Computed values

nitrogen incorporated in place of oxygen in the amorphous InGaZnO4 network, nearest neighbors of the original O atom: Zn (1.97 Å), Ga (2.01 Å), In (2.11 Å), In (2.54 Å)
functional: r2SCAN meta-GGA
remark: a learned potential made the glass; not checked against measurements, and a related check on crystals missed; a single hole may be bound too weakly; one site in one model
donor ionization energy (1+/0): 0.89 eV
(0/1−) charge transition level below the CBM: 0.45 eV
(1+/0) charge transition level above the VBM: 0.47 eV
acceptor ionization energy (0/1−): 0.91 eV

a-SiO2 (4.1 OH/nm²), reaction O-H* + Ru(EtCp)2 → O-Ru(EtCp)* + EtCpH (Ru(EtCp)2 = bis(ethylcyclopentadienyl)ruthenium) at a full inhibitor layer of butanoic acid (bound by nPrCOOH + OH* → C4H7O2* + H2O; 3.4 per nm²), surface cell area 1.45 nm², p = 10 Pa
functional: transition-state theory on r²SCAN+rVV10
remark: not checked against measurements; a higher saddle may lie on the way; one patch of a glass that a learned potential made; the slab has a lower form; with estimated vibrations
log10 of the net rate per site in s⁻¹ at 150 °C, ignoring competing reactions: -42.7
log10 of the net rate per site in s⁻¹ at 250 °C, ignoring competing reactions: -35.2
log10 of the net rate per site in s⁻¹ at 350 °C, ignoring competing reactions: -30.1